Q: What does r²SCAN give for rhombohedral Mg12 Ru1 Zn6 (space group No. 148) (remark: metallic, and in good metals electrons carry most of the heat)?
A: The B/G ratio is 2.04, the speed of sound (longitudinal) is 4.91 km s⁻¹, the transverse speed of sound is 2.67 km s⁻¹, the average speed of sound is 2.98 km s⁻¹, the θ$_{Debye}$ is 334 K and the minimum lattice thermal conductivity is 0.81 W/m-K.

Q: What does r²SCAN give for cubic Bi12 O20 Sn1 (space group No. 197)?
A: The B/G ratio is 1.78, the speed of sound (longitudinal) is 3.41 km s⁻¹, the transverse speed of sound is 1.93 km s⁻¹, the average speed of sound is 2.15 km s⁻¹, the θ$_{Debye}$ is 252 K and the minimum lattice thermal conductivity is 0.63 W/m-K.

Task: estimate the r²SCAN result for Mg3Pd (space group P63/mmc) (remark: metallic, and in good metals electrons carry most of the heat).
Answer: B/G ratio 3.26, speed of sound (longitudinal) 4.83 km s⁻¹, transverse speed of sound 2.26 km s⁻¹, average speed of sound 2.54 km s⁻¹, θ$_{Debye}$ 281 K and minimum lattice thermal conductivity 0.72 W/m-K

Q: What does r²SCAN give for tetragonal Au1 La1 Ni1 Si2 (space group No. 119) (remark: metallic, and in good metals electrons carry most of the heat)?
A: The B/G ratio is 2.01, the speed of sound (longitudinal) is 4.98 km s⁻¹, the transverse speed of sound is 2.72 km s⁻¹, the average speed of sound is 3.03 km s⁻¹, the θ$_{Debye}$ is 345 K and the minimum lattice thermal conductivity is 0.85 W/m-K.

Task: estimate the r²SCAN result for Li4ScOsO6 (space group C2).
Answer: B/G ratio 1.65, speed of sound (longitudinal) 5.87 km s⁻¹, transverse speed of sound 3.40 km s⁻¹, average speed of sound 3.77 km s⁻¹, θ$_{Debye}$ 532 K and minimum lattice thermal conductivity 1.6 W/m-K

Task: estimate the r²SCAN result for monoclinic Nb1 W4 (space group No. 12) (remark: metallic, and in good metals electrons carry most of the heat).
Answer: B/G ratio 2.16, speed of sound (longitudinal) 5.25 km s⁻¹, transverse speed of sound 2.81 km s⁻¹, average speed of sound 3.14 km s⁻¹, θ$_{Debye}$ 369 K and minimum lattice thermal conductivity 0.94 W/m-K

Task: estimate the r²SCAN+U result for rhombohedral Fe2 O12 Se3 (space group No. 148).
Answer: B/G ratio 1.59, speed of sound (longitudinal) 4.82 km s⁻¹, transverse speed of sound 2.82 km s⁻¹, average speed of sound 3.12 km s⁻¹, θ$_{Debye}$ 383 K and minimum lattice thermal conductivity 0.99 W/m-K

Task: estimate the r²SCAN result for trigonal Cu1 Ir1 Sn2 (space group No. 164) (remark: metallic, and in good metals electrons carry most of the heat).
Answer: B/G ratio 2.78, speed of sound (longitudinal) 4.00 km s⁻¹, transverse speed of sound 1.97 km s⁻¹, average speed of sound 2.22 km s⁻¹, θ$_{Debye}$ 246 K and minimum lattice thermal conductivity 0.62 W/m-K

Q: What does r²SCAN give for cubic Cl6 Hg6 P4 Sn1 (space group No. 198)?
A: The B/G ratio is 2.48, the speed of sound (longitudinal) is 3.32 km s⁻¹, the transverse speed of sound is 1.70 km s⁻¹, the average speed of sound is 1.90 km s⁻¹, the θ$_{Debye}$ is 193 K and the minimum lattice thermal conductivity is 0.43 W/m-K.

Task: estimate the r²SCAN+U result for Mg2NiF6 (space group P42/mnm).
Answer: B/G ratio 2.18, speed of sound (longitudinal) 6.93 km s⁻¹, transverse speed of sound 3.70 km s⁻¹, average speed of sound 4.13 km s⁻¹, θ$_{Debye}$ 554 K and minimum lattice thermal conductivity 1.6 W/m-K

Q: What does r²SCAN+rVV10 give for C14H20Cl2N4O4 (space group P-1)?
A: The B/G ratio is 2.91, the speed of sound (longitudinal) is 3.59 km s⁻¹, the transverse speed of sound is 1.74 km s⁻¹, the average speed of sound is 1.96 km s⁻¹, the θ$_{Debye}$ is 275 K and the minimum lattice thermal conductivity is 0.88 W/m-K.

Q: What does r²SCAN+rVV10 give for monoclinic Nb8 Pt1 S20 (space group No. 12) (remark: metallic, and in good metals electrons carry most of the heat)?
A: The B/G ratio is 1.84, the speed of sound (longitudinal) is 3.99 km s⁻¹, the transverse speed of sound is 2.24 km s⁻¹, the average speed of sound is 2.49 km s⁻¹, the θ$_{Debye}$ is 274 K and the minimum lattice thermal conductivity is 0.64 W/m-K.